{"compound": "zircon (ZrSiO₄)", "system": "Ce-for-Zr substitution", "method": "r2SCAN meta-GGA", "remark": "this charge state isn't settled", "nearest-neighbour Ce–O distance, charge state +1 [angstrom]": 2.20, "Δr(Ce) from the lattice site, q = +1 [angstrom]": 0.05}